First-principles data

ZnGeI₂F₂ (space group C2)
functional: r2SCAN+rVV10
magnetic moment: 0.00 μB/atom

wurtzite indium(III) nitride (space group P6₃mc)
functional: r²SCAN
magnetic moment: 0.00 μB/atom

SnS (space group Ama2)
functional: r2SCAN+rVV10
magnetic moment: 0.00 μB/atom

V₂URaN₆ (space group P4/mmm)
functional: r²SCAN
magnetic moment: 0.00 μB/atom

LuZnSn (space group P63/mmc)
functional: r²SCAN
magnetic moment: 0.00 μB/atom

AlSrNaH₆ (space group P3m1)
functional: r²SCAN
magnetic moment: 0.00 μB/atom

AlSbBr5 (space group P-1)
functional: r2SCAN+D4
magnetic moment: 0.00 μB/atom

LiRaP (space group P4/nmm)
functional: r2SCAN+rVV10
magnetic moment: 0.00 μB/atom

Ga₆S₇ (space group P3m1)
functional: PBEsol
magnetic moment: 0.00 μB/atom

NaBe2P2 (space group P-3m1)
functional: r²SCAN
magnetic moment: 0.00 μB/atom

BiLiSiO₅ (space group Cc)
functional: r²SCAN
magnetic moment: 0.00 μB/atom

Cd₄Pd₅Si (space group P4/mmm)
functional: PBEsol
magnetic moment: 0.00 μB/atom